Simulation summary

According to DD-PBE0 on HSE06 geometries, the nitrogen–sodium complex (N_O–Na_Zn) in wurtzite ZnO (charge +2, spin 1, about C1 symmetry, nucleus: Na with 3 O at 2.13 to 2.21 Å and 1 N at 2.77 Å, part of the defect, 2.77 Å from the atom with the most spin) (remark: the isotropic part lacks core polarization) has an isotropic ²³Na HFCC of 3.64 MHz and an anisotropic HFCC b for Na-23 (A_parallel = a + 2b) of 1.30 MHz.